DFT results

BaAg2F4 [Pnma] / evGW0 from r2SCAN / E_g^dir (evGW₀): 4.52 eV
Ho-Cu-Al compound Ho6Cu16Al7 [Fm-3m] / r2SCAN meta-GGA / formation enthalpy: -0.4 eV atom⁻¹
Co-Al compound Co5Al6 [P-3m1] / r2SCAN meta-GGA / G: 108 GPa / Young modulus: 261 GPa
lithium aluminum titanium oxide LiAlTiO4 [P4322] / r2SCAN+U+rVV10 / net magnetization: 0.0 μ_B/atom